Task: estimate the RPBE on r2SCAN geometries result for the recoil ejection of Br from the surface of initially bare Ge(100), with buckled dimers (p(2×2)), then modified (added Br: 1.6 per nm²) (kick along the outward normal to the Br atom, which has 1 Br-Ge bond to the surface and is outermost, 1.28 nm² cell at 0 K) (remark: the same calculation in r2SCAN missed its lab check on differences between elements' cohesive energies).
Answer: unrelaxed binding energy of Br (cost of removal as a neutral atom, all atoms fixed) 2.94 eV

Q: What does RPBE//r2SCAN+rVV10 give for the reaction Zn* + 2 F* + 2 CH4(g) → Zn vacancy + Zn(CH3)2(g) + 2 HF(g) at a top Zn atom (originally bonded to 5 F) on ZnF2 (101) surface (1.32 nm² surface cell) (remark: r2SCAN+rVV10 missed its lab check on which materials etch)?
A: The overall reaction energy per atom removed is 3.75 eV.

Q: What does HSE give for V_O–S complex near the a-Al2O3/a-In3GaZn2O8 interface (0.4 Å from interface 1 on the amorphous Al2O3 side) (remark: one site in one model; shallow levels aren't counted; the passivant doesn't stay bonded at the defect; a more oxidized form may be more stable; its depth differs with its charge)?
A: The preferred charge state for a Fermi level at the valence band top of amorphous In3GaZn2O8 is 6 e.

Task: estimate the RPBE//rev-vdW-DF2 result for the dissociation of adsorbed Si2Cl6 into adsorbed SiCl2SiCl3 and Cl on CH2CHCH2-precovered Co/Si-terminated CoSi(100) (2.6 CH2CHCH2/nm²) (surface cell area 1.17 nm²) (remark: it may split as it lands; the reactant is unbound in this method, so this means little).
Answer: reaction barrier measured from the adsorbed reactant 0.15 eV

Task: estimate the optB88-vdW//rev-vdW-DF2 result for the surface step CpIr(cod)* + O* → CpIr(cyclo[CCH2CH2CHCHCH2CH2CH])* + OH* on the Ir(100) surface (cod: 1,5-cyclooctadiene) (remark: this method puts whole depositions too far uphill; an adsorbate's ring lies on the surface, and has nearly left its metal).
Answer: energy change of the surface reaction, each species adsorbed on its own -3.23 eV

Task: estimate the r²SCAN result for Cl_i migration in zircon-type ZrSiO4 (path: the lowest for long-range travel along one line, charge +1) (remark: a rival form or path lies close; not checked against measurements).
Answer: migration barrier at a hydrostatic volumetric strain of -1.5% 0.349 eV, migration barrier at a hydrostatic volumetric strain of +1.5% 0.201 eV, hopping barrier for (001) biaxial strain of -2% 0.539 eV, hopping barrier for (001) biaxial strain of +2% 0.062 eV, activation energy for migration in the most favorable orientation, uniaxially stressed along [100] to -1% strain 0.262 eV and activation energy for migration in the most favorable orientation, uniaxially stressed along [100] to +1% strain 0.148 eV

Q: What does r2SCAN + T-matrix give for a Nb atom occupying a Si lattice site (Nb_Si) in 4H-SiC in P63mc, #186 (4H, Si(k) site, charge state -1, 2 unpaired electrons) (remark: not checked against measurements; the defect's scattering is probably a little low; a charged defect's resonance can depend on the cell's size; leaves out scattering by the defect's spin or reorientation; rough, as its electronic state depends on the k-points)?
A: The frequency of the lowest phonon-scattering resonance, sharp or broad, determined from scattering phase shifts is 3.6 THz.

Task: estimate the HSE result for a Zn vacancy defect (v_Zn) in ZnTe (spin state with total moment 1 μB for defect charge -1 and 0 μB for defect charge -2) (remark: from an extrapolated curve; such barriers missed their lab check, and real ones can be far lower).
Answer: classical thermal barrier for hole capture from the 1D configuration-coordinate model, starting charge state -2 0.33 eV and non-radiative hole-capture barrier by Marcus theory, starting from charge state -2 0.20 eV

Task: estimate the PW6B95-D3(BJ)//ωB97X-D3(BJ) result for the gas-phase oxidative addition IrCl(CO)2 + CH3OH → IrH(CH3O)Cl(CO)2 (remark: the same calculation in ωB97M-V missed its lab check on activation energies).
Answer: ΔH‡(298 K) relative to separated reactants on the singlet surface 38.5 kJ/mol

Q: What does HSE06 (partly with r2SCAN force constants) + T-matrix and Boltzmann transport give for Mn on Zn's site in ZnInGaO4 in R3m (ordered model, charge +3, 2 unpaired electrons, no free-carrier scattering, averaged over directions) (remark: the same calculation in r2SCAN missed its lab check on dopants that give free carriers; the defect's scattering is probably a little low; leaves out scattering by the defect's spin or reorientation; the real, disordered material conducts heat much less well)?
A: The phonon thermal conductivity at room temperature and a defect density of 1 × 10¹⁷ cm⁻³ is 24.6 W/(m·K), the phonon heat conductivity for 1 × 10¹⁸ defects per cubic centimetre at room temperature is 24.3 W/(m·K), the phonon thermal conductivity at room temperature and a defect density of 1 × 10¹⁹ cm⁻³ is 22.4 W/(m·K), the lattice thermal conductivity at room temperature for a defect concentration of 1 × 10²⁰ cm⁻³ is 16.0 W/(m·K) and the κph (T = 300 K, n_def = 1 × 10²¹ cm⁻³) is 8.65 W/(m·K).

Task: estimate the r2SCAN+rVV10 result for atomic H adsorbed on bare diamond(100), with symmetric dimers (2×1) (coverage of 0.99 nm⁻²).
Answer: shift in the local vacuum level above the surface upon adsorption -0.19 eV

Q: What does HSE give for a Fe atom occupying a Hf lattice site (Fe_Hf) in ZrHfO4 in Pc, #7 (polar orthorhombic phase, Hf and Zr in alternate (001) planes, charge +1, spin 5/2, about C1 symmetry, nucleus: O with 1 Fe at 2.07 Å, 1 Hf at 2.09 Å and 2 Zr at 2.11 to 2.25 Å, 2.07 Å from the atom with the most spin) (remark: a lower, rearranged state exists)?
A: The isotropic hyperfine interaction with the oxygen-17 nucleus is -11.8 MHz, the axial component of the ¹⁷O hyperfine tensor, (A∥ − A_iso)/2 is -4.40 MHz, the quadrupolar coupling constant χ of oxygen-17 is -1.32 MHz, the electric field gradient asymmetry parameter is 0.51, the net spin within the atom's Voronoi cell is 0.128 electrons and the spin-up minus spin-down s occupation in the atom's PAW sphere is 0.008 electrons.

Q: What does LAK ΔSCF on r2SCAN geometries give for an O atom (neighbours In at 2.04 Å (which has 6 O), In at 2.10 Å (5 O), In at 2.10 Å (6 O); 2.81 Å from the defect) at an O vacancy holding one H (charge +1; as H on metal; the missing O was bonded to 2 In, 1 Ga and 1 Zn; nearest metals Ga at 1.7 Å, In at 2.2 Å, In at 2.3 Å, Zn at 2.7 Å and Ga at 3.2 Å) in amorphous mixed oxide of indium, gallium and zinc in the atomic proportions 3:1:1 (remark: not checked against measurements; a learned potential made the glass; includes a lasting rearrangement of the glass; without the cell's charged background, about 0.2 eV higher per unit of positive charge)?
A: The O 1s core-level binding energy shift relative to the O average in the defect-free film is -0.67 eV.

Task: estimate the HSE06 on r2SCAN geometries result for an O atom (bonded to 1 Ga and 3 Zn; 2.55 Å from the defect) at an O vacancy (charge +2; the missing O was bonded to 1 Ga and 3 Zn; nearest metals Ga at 2.1 Å, Zn at 2.4 Å, Zn at 2.4 Å, Zn at 2.6 Å and Zn at 3.3 Å) in amorphous gallium zinc oxide with an atomic Ga:Zn ratio of 1:2 (remark: such values missed their lab check; a learned potential made the glass; includes a lasting rearrangement of the glass).
Answer: NQCC C_Q for ¹⁷O -1.35 MHz

Q: What does HSE06 on r2SCAN geometries give for an O atom (bonded to 3 Ga; 3.85 Å from the defect) at interstitial H (charge +1; as a hydroxyl; nearest metals Ga at 2.5 Å, Ga at 2.5 Å, Ga at 2.7 Å, Ga at 2.9 Å and Ga at 3.1 Å) in amorphous Ga2O3 (remark: such values missed their lab check; a learned potential made the glass)?
A: The NQCC C_Q for ¹⁷O is 6.55 MHz.

Q: What does optB86b-vdW give for a 6-layer WS2 slab in AbA CaC AbA BcB CaC AbA registry (stacking listed bottom to top, anions in uppercase) (remark: not checked against measurements)?
A: The calculated band gap Eg is 1.03 eV.

Q: What does RPBE//r2SCAN+rVV10 give for the reaction Cl* + H* → HCl(g) (recombinative desorption) at the two atoms of one dimer (Ge-Cl and Ge-H) on otherwise clean Si(001)-2×1, with its top three layers of Ge (2.36 nm² cell) (remark: r2SCAN+rVV10 missed its lab check on barriers)?
A: The activation energy Ea is 1.44 eV, the reverse barrier height with respect to the products in their adsorbed state is 0.17 eV and the overall activation energy, largest rise from any state to a later one, with desorption included is 1.44 eV.

Task: estimate the r2SCAN-D4//ωB97X-D3(BJ) result for gaseous CoCp(PMe3) (name: (cyclopentadienyl)(trimethylphosphine)cobalt) (remark: not checked against measurements; more diffuse functions might bind the anion more; the ion is at best metastable).
Answer: negative-ion vertical detachment energy 0.42 eV

Task: estimate the harmonic transition-state theory on RPBE//rev-vdW-DF2 result for the decomposition of surface-bound CH3C(O)O to surface-bound CH2C(O)O and hydrogen adatom on Pt(111).
Answer: log10 of the rate constant of the forward reaction in s⁻¹ at 200 °C -6.3, log10 of the rate constant of the forward reaction in s⁻¹ at 300 °C -3.1, log10 of the rate constant of the forward reaction in s⁻¹ at 400 °C -0.8 and base-10 logarithm of the per-site reverse rate constant in s⁻¹ at 300 °C and unit coverages 5.9

Q: What does optB88-vdW//rev-vdW-DF2 give for the reaction Ru(acac)2(CO)2* + O* → Ru(acac)2(CO)* + CO2* on Ru(10-11) (acac: acetylacetonate) (remark: the same calculation in rev-vdW-DF2 missed its lab check; the barrier may be far too high, as the path may not begin at the reactant's lowest pose; only an estimate, as no saddle converged)?
A: The transition-state energy relative to the separately adsorbed reactants is 1.76 eV.

Task: estimate the r2SCAN+rVV10 result for a singly coordinated O bonded to one Si near the a-SiO2/monolayer MoS2 interface (1.6 Å into the amorphous SiO2 from interface 1, total charge 0, reaction: O-H + H′2 → O-H′ + HH′) (remark: one path at one site in one model; the same calculation in HSE06 missed its lab check).
Answer: EIS − [E(neutral passivated site) + E(H2, gas)] -0.11 eV, transition-state energy ETS referenced to the isolated neutral passivated dangling bond and H2(g) 1.87 eV and final-state energy relative to the isolated neutral passivated site and gas-phase H2 -0.11 eV

Task: estimate the PBEsol on HSE06 geometries result for a Ca–H defect pair (Ca_Hf–H_i) in monoclinic HfO2 in P21/c, #14 (charge 0, spin 1/2, about C1 symmetry, nucleus: Hf with 7 O at 2.05 to 2.28 Å, 2.12 Å from the atom with the most spin) (remark: this charge is never the stable one; the isotropic part lacks core polarization).
Answer: isotropic component of the ¹⁷⁷Hf hyperfine tensor -12.7 MHz and dipolar ¹⁷⁷Hf hyperfine coupling constant T (A∥ = a_iso + 2T) -0.41 MHz

Q: What does PBE0-D3(BJ)//ωB97X-D3(BJ) give for the gas-phase IrH2F4···AlH3 adduct formed prior to ligand exchange to IrH3F3 and AlH2F (spin multiplicity 2) (remark: not checked against measurements; a species has a lower, rearranged form; strong spin-orbit coupling is left out)?
A: The enthalpy change from the free reactants at 298 K is -191.4 kJ/mol.

Q: What does LAK on r2SCAN geometries give for an O atom (bonded to 1 In and 2 Ga; to 2 In and 2 Ga without the defect; 2.59 Å from the defect) at interstitial H (charge -1; as a hydroxyl; nearest metals Ga at 2.3 Å, Ga at 2.5 Å, In at 2.6 Å, In at 3.1 Å and In at 3.2 Å) in amorphous In-Ga-Zn oxide (In:Ga:Zn = 3:2:1) (remark: such values missed their lab check; a learned potential made the glass; metals trap two of the electrons, and in HSE06 such forms are almost never as stable as charge +1; includes a lasting rearrangement of the glass)?
A: The NQCC C_Q for ¹⁷O is 5.25 MHz.